Computed values

compound	space group	system	theory	remark	result
zinc-blende ZnS	-	Cr substituting for Zn (Cr_Zn), lowest formation energy configuration for each q	DD-r²SCAN	not checked against measurements	triply degenerate eigenvalue of the elastic dipole tensor (q = -1, EF = Ev, > 0 for dilatation of the crystal) 2.0 eV
cubic ordered In0.25Al0.75As	P-43m	interstitial Zn atom (Zn_i), ordered alloy	r²SCAN with HSE06 band edges	a lower state may be missing	(+2/0) charge transition level above the VBM 1.32 eV; (+2/0) charge transition level below the CBM 0.83 eV
interstitial Ag in amorphous HfSiO4	-	total charge 0, sample mean over the set of cells	r²SCAN	not checked against measurements; a learned potential made the glass; charge or spin leaves the guest in some cells	barrier to diffuse 10 Å from its lowest-energy site 1.23 eV
the gas-phase protolysis MoOClI3 + HI → MoOI4 + HCl	-	-	ωB97M-V//ωB97X-D3(BJ)	this method missed its lab check on transition metals' reaction enthalpies	ΔH_rxn at 298 K 5.2 kJ/mol; ΔG of reaction at 100 °C and 1 bar 7.3 kJ/mol; ΔG of reaction at 200 °C and 1 bar 8.4 kJ/mol; ΔG of reaction at 300 °C and 1 bar 9.7 kJ/mol; ΔG of reaction at 400 °C and 1 bar 11.1 kJ/mol
a-SiO2 bearing 4.1 Si–CH3 groups per nm²	-	one impact of a neutral 25 eV H atom, θi = 0°, aimed at a spot 0.1 Å from the highest-lying Si atom, trajectory line 1.28 Å from H lying 1.7 Å above the top and 1.40 Å from C lying 0.8 Å above the top, T = 0 K, depth counted down from the host's highest atom, negative above it	r²SCAN molecular dynamics	the pseudopotentials make the closest collision's repulsion too low; one trajectory, not a mean; a learned potential made the glass	depth z of the projectile 0.1 fs into the simulation -4.23 Å; depth z of the projectile 1 fs into the simulation -3.60 Å; depth z of the projectile 2 fs into the simulation -2.98 Å; depth z of the projectile 2.9 fs into the simulation -2.35 Å; depth z of the projectile 3.8 fs into the simulation -1.72 Å; depth z of the projectile 4.7 fs into the simulation -1.09 Å
La,Ta co-doped antipolar orthorhombic Pbca HfO2 with 6.25% La and 6.25% Ta on the cation sites	-	in-plane cell vectors of the polar phase's (001) plane scaled by +2% biaxial strain, own orientation of lowest energy, one special quasi-random Hf28La2Ta2O64 cell	r²SCAN	not checked against measurements	energy difference from the polar Pca2_1 film, E − E_film(Pca2_1) -11.9 meV per formula unit
a (001) superlattice of rock-salt MgO and ZnO	-	1 and 1 cation planes in turn, stress-free, space group P4/mmm, pseudocubic axes a ≤ b	PBEsol on r²SCAN+rVV10 geometries	not checked against measurements	average a-axis dynamical effective charge of oxygen -2.18 e; average Born dynamical charge of O along b -2.18 e; average dynamical effective charge of oxygen in the c direction -2.19 e
nitrogen-containing SiO2 on the ±(0001) surfaces of 4H-SiC	-	C atom (bonded to 4 Si at 1.94 to 1.96 Å; 1.2 Å from the defect's centre; 0.6 Å into the 4H-SiC from the interface at the C face (000-1) of 4H-SiC) at an O vacancy (charge 0; 0.6 Å into the amorphous SiO2 from the interface at the C face (000-1) of 4H-SiC) in a stack	PBEsol ΔSCF on HSE06 geometries	atoms' shifts narrowly missed their lab check; one small model of the interface; a lower structure may be missing	EB(C 1s) − ⟨EB⟩(C 1s inside defect-free 4H-SiC) 0.97 eV; C 1s core-level shift in the initial-state approximation, relative to the average for atoms inside the 4H-SiC in the absence of the defect 0.94 eV; C 1s CLS, final-state part (ref. mean line inside defect-free 4H-SiC) 0.03 eV
adsorbate-free TiC(100)	-	ordered monolayer of the carboxylic acid C9H18O2 (R-COOH → RCOO* + ½ H2, R = octyl), coverage 4.29 molecules nm⁻², 2 per surface cell	rev-vdW-DF2	this kind of calculation missed its lab check	monolayer thickness (top atom of the uncoated surface to top atom of the molecules, excluding H) 10.8 Å
clean Cu(111) surface after addition of 9.1 O/nm²	-	recoil ejection of O from the surface, O atom 1.45 Å below the topmost atom, with 4 O-Cu bonds to the surface, 7.426 eV recoil along the outward surface normal, 0.66 nm² cell, 0 K, single trajectory	r²SCAN molecular dynamics	-	magnetisation integrated within the O's atomic spheres at t = 5.8 fs 0.00 Bohr magnetons; magnetisation integrated within the O's atomic spheres at t = 12.15 fs 0.00 Bohr magnetons; magnetisation integrated within the O's atomic spheres at t = 18.14 fs 0.73 Bohr magnetons; magnetisation integrated within the O's atomic spheres at t = 26.28 fs 0.96 Bohr magnetons; magnetisation integrated within the O's atomic spheres at t = 35.59 fs 1.13 Bohr magnetons; magnetisation integrated within the O's atomic spheres at t = 46.14 fs 1.25 Bohr magnetons
amorphous In-Ga-Zn oxide (In:Ga:Zn = 5:1:3)	-	Ga atom (bonded to 4 O; 3.63 Å from the defect) at interstitial H (charge -1; as H on metal; nearest metals Zn at 1.7 Å, In at 1.9 Å, Zn at 2.5 Å, Ga at 2.9 Å and In at 3.2 Å)	HSE06 on r²SCAN geometries	such values missed their lab check; a learned potential made the glass; usually not the lowest form at this charge	⁷¹Ga C_Q 14.4 MHz
non-crystalline Ga-Zn oxide of metal composition Ga:Zn = 5:1	-	Ga atom (bonded to 5 O; to 4 O without the defect; 2.53 Å from the defect) at interstitial H (charge -1; as a hydroxyl; nearest metals Ga at 2.5 Å, Zn at 2.6 Å, Ga at 2.7 Å, Zn at 2.8 Å and Ga at 3.0 Å)	r²SCAN	such values missed their lab check; a learned potential made the glass; metals trap two of the electrons	⁷¹Ga C_Q 11.7 MHz; quadrupolar asymmetry parameter ηQ 0.51